r2SCAN+rVV10 gives AgGaTeS [I2<sub>1</sub>2<sub>1</sub>2<sub>1</sub>, orthorhombic] a formation energy of -0.43 eV per atom.
r²SCAN predicts that TmBO<sub>3</sub> (thulium borate) [Cmcm, orthorhombic] has a formation energy of -3.43 eV per atom.
r²SCAN predicts that RbNa<sub>5</sub>Be<sub>8</sub>O<sub>11</sub> [P-1, triclinic] has a formation energy of -2.43 eV per atom.
r2SCAN+rVV10 gives Sr<sub>2</sub>SbI [R-3m, rhombohedral] a formation energy of -1.57 eV per atom.
r2SCAN+rVV10 gives Cu<sub>2</sub>BrCl [I-42d, tetragonal] a formation energy of -0.44 eV per atom.
PBEsol gives LaIr<sub>4</sub>B<sub>4</sub> [P4<sub>2</sub>/n, tetragonal] a formation energy of -0.58 eV per atom.
r2SCAN+rVV10 gives ZnSO<sub>4</sub> (zinc sulphate) [Cmcm, orthorhombic] a formation energy of -1.62 eV per atom. In the lab, ZnSO4 (phase not stated) shows a formation enthalpy of -1.698 eV/atom (298 K, anhydrous).
r2SCAN+rVV10 gives Hg<sub>2</sub>CdZnS<sub>4</sub> [Pmm2, orthorhombic] a formation energy of -0.52 eV per atom.
optB86b-vdW gives TlSnF3 [R3c] a formation energy of -2.16 eV per atom.
r²SCAN gives Ag<sub>2</sub>BeCl<sub>4</sub> [R-3, rhombohedral] a formation energy of -1.03 eV per atom.
r²SCAN gives CaTaB4 [P6/mmm] a formation energy of -0.59 eV per atom.
r²SCAN predicts that Mg<sub>3</sub>Ir<sub>4</sub>Ga<sub>8</sub> [Pm-3m, cubic] has a formation energy of -0.39 eV per atom.